SrCu2In5(001) surface [C2/m], 4.0 Å film by DFT-r2SCAN -> theoretical band gap 0.00 eV
β-lead dioxide, Mg at the Pb position (Mg_Pb), 1 in 8 by PBE0-1/3 -> theoretical widest gap near the Fermi level 1.817 eV, theoretical gap between filled and empty levels 1.817 eV, net spin moment of the cell 2 μB, largest spin moment on one atom 0.888 μB; vs experiment: undoped PbO2 (β, P42/mnm): optical gap = 1.7 eV
Co4Pd3Pt2Ni4 [Cm] by EAM (force field) -> volume 12.5 Å³ per atom
Zr5GaSn3 [P63/mcm], As at the Sn position (As_Sn), 1 in 12 by r2SCAN+SOC -> density of states within about 0.4 eV of the Fermi level 0.576 states/eV per atom
Cd3ZnSe3Te [Pm], Hg at the Zn position (Hg_Zn), 1 in 4 by DFT-PBEsol -> substitution energy 0.79 eV
CaCo4Sn6, thin (001)-oriented layer, about 9 Å thick (on the ordered crystal's own axes), with Ge for the outermost Sn by DFT-r2SCAN -> electron affinity 4.75 eV
MgZnHfO4 [Imma], neutral Mg antisite on the Hf site (Mg_Hf), 28-atom cell, from the pure elements by DFT-r2SCAN (remark: doubtful) -> formation energy 7.62 eV
ordered CdS0.75Te0.25 [P-4m2], neutral vacant S site (Va_S) (site 1 of 2), 32-atom cell, from the pure elements by DFT-PBEsol -> formation energy 2.81 eV
VNi6In [P4/mmm], neutral In-on-Ni antisite (next to 8 Ni and 4 V), 32-atom cell, from the pure elements by rVV10 (remark: doubtful: it includes the strain energy of another functional's geometry) -> formation energy 2.40 eV
Rh3Cu [I4/mmm], neutral Rh vacancy (site 1 of 2), 32-atom cell, Cu-rich by DFT-HSE06 (remark: doubtful: it includes the strain energy of another functional's geometry) -> formation energy 2.69 eV
Ag3GeS4 [I-42m], P substituting for S, 1 in 16 by DFT-HSE06 -> density of states within about 0.4 eV of the Fermi level 0.440 states/eV per atom
MoSi2-type Ti2Pd, Ag at the Ti position (Ag_Ti), 1 in 18 by DFT-r2SCAN -> lattice constant a 3.093 Å, lattice constant c 10.02 Å, mean distance from the doped site to its 14 nearest neighbours 2.967 Å, change in volume per atom 0.279 %